tetragonal Pb2Mn (I4/mcm, No. 140) was studied in DFT (PBEsol), where its density of states within about 0.2 eV of the Fermi energy equals 0.676 states/eV per atom and its largest on-site spin moment equals 3.519 Bohr magnetons.
Within DFT (PBEsol), tetragonal Sc3Mg5 (I4/mmm, No. 139) is found to have a density of states within about 0.2 eV of the Fermi energy of 0.916 states/eV per atom, a GH of 27.24 GPa, an E_VRH of 68.74 GPa, an elastic tensor component C11 of 102.7 GPa, an elastic tensor component C12 of -2.11 GPa and an elastic tensor component C13 of 42.93 GPa.
Si3Sn (Pm-3m) was studied in DFT (r2SCAN) (remark: doubtful), where its density of states within about 0.2 eV of the Fermi energy equals 0.361 states/eV per atom.
tetragonal Ru2GeZn (P4/mmm, No. 123) was studied in DFT (LDA), where its density of states within about 0.2 eV of the Fermi energy equals 0.997 states/eV per atom and its mean magnitude of the group velocity on the Fermi surface equals 3.719 10⁵ m/s.
trigonal Zr2Hf2O (P-3m1, No. 164) was studied in HISS, where its density of states within about 0.2 eV of the Fermi energy equals 0.475 states/eV per atom.
orthorhombic Al3Ni5 (Cmmm, No. 65) (+3% biaxial strain in the (010) plane, other dimensions held) was studied in optB88-vdW, where its density of states within about 0.2 eV of the Fermi energy equals 0.514 states/eV per atom, its strain energy equals 22.26 meV per atom and its mean in-plane stress (negative in compression) equals 9.427 GPa.
trigonal SnGeSi (P-3m1, No. 164) (+1.5% biaxial strain in the (0001) plane) was studied in HSEsol, where its density of states within about 0.2 eV of the Fermi energy equals 0.018 states/eV per atom.
rhombohedral Cu2PtCa (R3m, No. 160) was studied in PBEsol+SOC, where its density of states within about 0.2 eV of the Fermi energy equals 0.383 states/eV per atom.
orthorhombic Zr3La (Pmm2, No. 25) was studied in rev-vdW-DF2, where its density of states within about 0.2 eV of the Fermi energy equals 1.277 states/eV per atom and its mean magnitude of the group velocity on the Fermi surface equals 2.844 10⁵ m/s.
Within DFT (r2SCAN), tetragonal GaCu8 (I4/mmm, No. 139) is found to have a density of states within about 0.2 eV of the Fermi energy of 0.292 states/eV per atom.
Within r²SCAN+SOC, La2CdCu (P4/mmm) (on the lattice of La2AgCu) is found to have a density of states within about 0.2 eV of the Fermi energy of 0.866 states/eV per atom and a mean magnitude of the group velocity on the Fermi surface of 3.817 10⁵ m/s.
Within WC, tetragonal Ag3Y2Ba (P4/mmm, No. 123) is found to have a density of states within about 0.2 eV of the Fermi energy of 0.744 states/eV per atom.